Calculations on BaAl<sub>2</sub>O<sub>4</sub> [Pnma, no. 62] with r2SCAN meta-GGA yield a ΔE(VB1–VB2) of 0.00 eV.
Calculations on CoPtGe<sub>2</sub> [Pmc2<sub>1</sub>, no. 26] with r2SCAN meta-GGA yield an average volume of cobalt atoms by Bader partitioning of 11.7 Å³, an average volume of platinum atoms by Bader partitioning of 18.9 Å³ and an average volume of germanium atoms by Bader partitioning of 13.8 Å³.
With r2SCAN+U shifted to the HSE06 gap, we obtain for Ba3Fe2HfO8 [P-3m1] a refractive index perpendicular to the c axis at 589 nm of 1.97 and a n (E ∥ c, λ = 589 nm) of 2.11.
With r2SCAN meta-GGA, we obtain for Mg<sub>2</sub>Cu<sub>3</sub>In [P6<sub>3</sub>/mmc, no. 194] a real part of the dielectric function at 633 nm of -15 and an ε<sub>2</sub> at 633 nm of 29.